Calculations on orthorhombic CaSO$_{4}$(001) with a tetragonal SnO$_{2}$(110) overlayer, coincidence cell 2 with r2SCAN+rVV10 yield a work of separation of 0.666 J/m², a shortest distance across of 2.31 Å and an interface dipole of 0.678 eV.
Calculations on B3 AlSb(100) with an orthorhombic Cu$_{2}$GeTe$_{3}$(010) overlayer, coincidence cell 2 with r2SCAN+rVV10 (remark: this method failed a lab check: work of separation) yield a work of separation of 0.601 J/m².